First-principles data

Task: estimate the DFT-HSE06 result for MoZnInF<sub>6</sub> (space group P312) (remark: without LO-TO splitting).
Answer: highest zone-center phonon 500 cm-1